First-principles data

A sheet of MoSeTe (R3m) (1 layer) was studied in PBE+D3(BJ), where its mean distance to the nearest neighbour equals 2.596 Å, its height between the outermost atoms equals 3.494 Å and its lattice constant a equals 3.387 Å.
The (010) facet of TaNb₂CN₂ (Imm2) (4.4 Å thick film) was studied in PBE, where its mean distance to the nearest neighbour equals 2.136 Å, its distance between the film's outermost nuclei equals 2.615 Å and its shortest distance between two atoms equals 2.001 Å.
Within r²SCAN, the (112̄0) facet of Al₂Cu (P3̄m1) (7.1 Å thick film) is found to have a mean distance to the nearest neighbour of 2.476 Å, a distance between the film's outermost nuclei of 5.574 Å and a shortest distance between two atoms of 2.439 Å.
The (010) facet of Ba₂BiTaO₆ (C2/m) (9.0 Å thick film) was studied in PBEsol, where its mean distance to the nearest neighbour equals 2.132 Å, its distance between the film's outermost nuclei equals 8.423 Å and its shortest distance between two atoms equals 1.860 Å.
Within PBEsol, a 2D slab of In₂AlSe₃ is found to have a mean distance to the nearest neighbour of 2.527 Å, a height between the outermost atoms of 5.367 Å, a lattice constant a of 3.892 Å, a lattice constant b of 20.28 Å and a mean distance from Al to its 4 nearest neighbours of 2.497 Å.
Within LDA, the (110) surface of YLuN2 (P4/mmm) (7.1 Å film) is found to have a mean distance to the nearest neighbour of 2.298 Å, a distance between the film's outermost nuclei of 4.728 Å and a shortest distance between two atoms of 2.254 Å.
Within PBE+D3(BJ), a 2D slab of Ti₃SnSe₈ (P3̄m1) (1 monolayer) is found to have a mean distance to the nearest neighbour of 2.580 Å, a height between the outermost atoms of 3.147 Å and a lattice constant a of 7.207 Å.
Within PBEsol, the (0001) facet of Ti₃Ag (P6₃/mmc) (4.8 Å thick film) is found to have a mean distance to the nearest neighbour of 2.745 Å, a distance between the film's outermost nuclei of 2.382 Å and a shortest distance between two atoms of 2.721 Å.
Within r²SCAN, the (11-20) surface of In3Al2P2As3 (R3m) (8.3 Å film) is found to have a mean distance to the nearest neighbour of 2.452 Å, a distance between the film's outermost nuclei of 7.156 Å and a shortest distance between two atoms of 2.314 Å.
Within PBEsol, the (001) facet of cubic ruthenium diselenide (8.9 Å thick film) is found to have a mean distance to the nearest neighbour of 2.388 Å, a distance between the film's outermost nuclei of 7.297 Å and a shortest distance between two atoms of 2.331 Å.
The (110) facet of Co₂FeSi (Fm3̄m) (4.0 Å thick film) was studied in PBE, where its mean distance to the nearest neighbour equals 2.376 Å, its distance between the film's outermost nuclei equals 2.182 Å and its shortest distance between two atoms equals 2.373 Å.
The (112̄0) facet of Mg₂CdZnO₄ (R3m) (6.2 Å thick film) was studied in PBE, where its mean distance to the nearest neighbour equals 2.003 Å, its distance between the film's outermost nuclei equals 5.049 Å and its shortest distance between two atoms equals 1.900 Å.
The (100) surface of YAgSb2 (P4/nmm) (8.6 Å film) was studied in PBEsol, where its mean distance to the nearest neighbour equals 2.884 Å, its distance between the film's outermost nuclei equals 7.044 Å and its shortest distance between two atoms equals 2.684 Å.
Within PBEsol, a (0001) film of W2Mo5 (about 13 Å thick ({111} on the underlying cubic axes), with Re for the outermost Mo) is found to have a mean distance to the nearest neighbour of 2.603 Å, a height between the outermost atoms of 11.15 Å and a distance from a replaced site to the nearest atom of the rest of the film of 2.425 Å.
Within PBE, the (112̄0) facet of Ga₂AlB₂P₅ (R3m) (7.2 Å thick film) is found to have a mean distance to the nearest neighbour of 2.136 Å, a distance between the film's outermost nuclei of 6.503 Å and a shortest distance between two atoms of 1.909 Å.
Within r²SCAN, the (010) facet of Na₅LiC₆ (Imm2) (6.1 Å thick film) is found to have a mean distance to the nearest neighbour of 1.865 Å, a distance between the film's outermost nuclei of 3.875 Å and a shortest distance between two atoms of 1.250 Å.